Calculated properties

[r2SCAN] monoclinic CrU₂Se₆ (space group P2₁/c): Cr-3d N(EF) per eV per Cr atom = 0.17, U-6d N(EF) per eV per U atom = 0.060, U-5f N(EF) per eV per U atom = 1.04, Se-4p N(EF) per eV per Se atom = 0.22
[r2SCAN+rVV10] orthorhombic Sr₃CaAs₂N (space group Immm): Sr-4d N(EF) per eV per Sr atom = 0.12, Ca-3d N(EF) per eV per Ca atom = 0.072, As-4s N(EF) per eV per As atom = 0.004, As-4p N(EF) per eV per As atom = 0.80, N-2p N(EF) per eV per N atom = 0.59
[r2SCAN] monoclinic Sc₃CuGe₃ (space group C2/m): Sc-3d N(EF) per eV per Sc atom = 0.78, Cu-3d N(EF) per eV per Cu atom = 0.10, Ge-4s N(EF) per eV per Ge atom = 0.011, Ge-4p N(EF) per eV per Ge atom = 0.17
[r2SCAN] trigonal ZnAm₆Si₂S₁₄ (space group P3): Zn-3d N(EF) per eV per Zn atom = 0.018, Am-6d N(EF) per eV per Am atom = 0.053, Am-5f N(EF) per eV per Am atom = 1.14, Si-3p N(EF) per eV per Si atom = 0.007, S-3p N(EF) per eV per S atom = 0.18
[r2SCAN] BaPt2Au4 (space group I4/mmm): Ba-5d N(EF) per eV per Ba atom = 0.26, Pt-5d N(EF) per eV per Pt atom = 0.66, Au-5d N(EF) per eV per Au atom = 0.11
[r2SCAN] hexagonal Zr₅Si₄ (space group P6₃/mcm): Zr-4d N(EF) per eV per Zr atom = 0.60, Si-3p N(EF) per eV per Si atom = 0.14
[r2SCAN] tetragonal Ta₆CrPt (space group I4/mmm): Ta-5d N(EF) per eV per Ta atom = 0.46, Cr-3d N(EF) per eV per Cr atom = 0.70, Pt-5d N(EF) per eV per Pt atom = 0.46
[r2SCAN] HfZrCu2 (space group P4/mmm): Hf-5d N(EF) per eV per Hf atom = 0.99, Zr-4d N(EF) per eV per Zr atom = 0.70, Cu-3d N(EF) per eV per Cu atom = 0.13
[r2SCAN] orthorhombic LaPd₈Bi₂ (space group Immm): La-5d N(EF) per eV per La atom = 0.30, La-4f N(EF) per eV per La atom = 0.038, Pd-4d N(EF) per eV per Pd atom = 0.27, Bi-6s N(EF) per eV per Bi atom = 0.077, Bi-6p N(EF) per eV per Bi atom = 0.50
[r2SCAN] trigonal V₃Mn₈Al (space group P3m1): V-3d N(EF) per eV per V atom = 1.00, Mn-3d N(EF) per eV per Mn atom = 0.63, Al-3p N(EF) per eV per Al atom = 0.14
[r2SCAN] CaMgZn2Ga2 (space group P-3m1): Ca-3d N(EF) per eV per Ca atom = 0.41, Zn-3d N(EF) per eV per Zn atom = 0.011, Ga-4s N(EF) per eV per Ga atom = 0.020, Ga-4p N(EF) per eV per Ga atom = 0.47
[r2SCAN] tetragonal SrLa₂SnC (space group P4/mmm): Sr-4d N(EF) per eV per Sr atom = 0.064, La-5d N(EF) per eV per La atom = 0.14, La-4f N(EF) per eV per La atom = 0.045, Sn-5s N(EF) per eV per Sn atom = 0.003, Sn-5p N(EF) per eV per Sn atom = 0.091, C-2p N(EF) per eV per C atom = 0.30
[r2SCAN+rVV10] tetragonal SrCuSb₂ (space group P4/nmm): Sr-4d N(EF) per eV per Sr atom = 0.34, Cu-3d N(EF) per eV per Cu atom = 0.19, Sb-5s N(EF) per eV per Sb atom = 0.020, Sb-5p N(EF) per eV per Sb atom = 0.58
[r2SCAN] orthorhombic Sc₅Pd₄Ge₆ (space group Immm): Sc-3d N(EF) per eV per Sc atom = 0.44, Pd-4d N(EF) per eV per Pd atom = 0.12, Ge-4s N(EF) per eV per Ge atom = 0.007, Ge-4p N(EF) per eV per Ge atom = 0.15
[r2SCAN] tetragonal Ca₂NiZn₄Ga₃ (space group P4̄m2): Ca-3d N(EF) per eV per Ca atom = 0.45, Ni-3d N(EF) per eV per Ni atom = 0.75, Zn-3d N(EF) per eV per Zn atom = 0.014, Ga-4s N(EF) per eV per Ga atom = 0.039, Ga-4p N(EF) per eV per Ga atom = 0.53
[r2SCAN] HoTl (space group Pm-3m): Ho-5d N(EF) per eV per Ho atom = 1.01, Tl-6s N(EF) per eV per Tl atom = 0.058, Tl-6p N(EF) per eV per Tl atom = 0.27